Calculated properties

Formula & System & Functional & Remark & Result \\
\hline
hydrogen interstitial defect in a-In-W-O, In/W = 5/1 & 165-atom model no. 2 & HSE06 (relaxed in HSE06) + transition-state theory with r²SCAN prefactors & a learned potential made the glass; the activation energy is too high, to judge by measurements on In-Ga-Zn oxides & log10 of the effective defect diffusivity in cm²/s at 100 °C, Fermi level at the conduction band minimum, including trapping at charge -1 -23.4; log10 of the effective defect diffusivity in cm²/s at 200 °C, Fermi level at the conduction band minimum, including trapping at charge -1 -18.6; log10 of the effective defect diffusivity in cm²/s at 300 °C, Fermi level at the conduction band minimum, including trapping at charge -1 -15.5; log10 of the effective defect diffusivity in cm²/s at 400 °C, Fermi level at the conduction band minimum, including trapping at charge -1 -13.3 \\
hydrogen interstitial defect in a-In-Sn-O, In/Sn = 9/1 & 153-atom model no. 4 & r²SCAN + transition-state theory & a learned potential made the glass; the activation energy is too high, to judge by measurements on In-Ga-Zn oxides & log10 of the defect diffusion coefficient in cm²/s for charge state +1 at 100 °C -17.7; log10 of the defect diffusion coefficient in cm²/s for charge state +1 at 200 °C -14.5; log10 of the defect diffusion coefficient in cm²/s for charge state +1 at 300 °C -12.5; log10 of the defect diffusion coefficient in cm²/s for charge state +1 at 400 °C -11.0 \\
H interstitial in 1:1:1 (In:Ga:Mg) amorphous In-Ga-Mg oxide & 154-atom model no. 6 & HISS + transition-state theory with r²SCAN prefactors & a learned potential made the glass; the activation energy is too high, to judge by measurements on In-Ga-Zn oxides & log10 of the defect diffusion coefficient in cm²/s for charge state +1 at 100 °C -17.6; log10 of the defect diffusion coefficient in cm²/s for charge state +1 at 200 °C -14.0; log10 of the defect diffusion coefficient in cm²/s for charge state +1 at 300 °C -11.8; log10 of the defect diffusion coefficient in cm²/s for charge state +1 at 400 °C -10.2 \\
H interstitial in 3:1:2 (In:Hf:Zn) amorphous In-Hf-Zn oxide & 145-atom model no. 2 & r²SCAN + transition-state theory & a learned potential made the glass; the activation energy is too high, to judge by measurements on In-Ga-Zn oxides & log10 of the defect diffusion coefficient in cm²/s for charge state +1 at 100 °C -15.6; log10 of the defect diffusion coefficient in cm²/s for charge state +1 at 200 °C -12.6; log10 of the defect diffusion coefficient in cm²/s for charge state +1 at 300 °C -10.6; log10 of the defect diffusion coefficient in cm²/s for charge state +1 at 400 °C -9.2 \\